Rb2AgPdCl5 in P4/mmm / a calculation of effective masses (r2SCAN on HSE06's structure, without spin-orbit coupling) / greater of the two carriers' density-of-states masses in r2SCAN 1.47 mₑ
Cs2HgPdCl6 in I4/mmm / a calculation of effective masses (r2SCAN on HSE06's structure, without spin-orbit coupling) / greater of the two carriers' density-of-states masses in r2SCAN 4.01 mₑ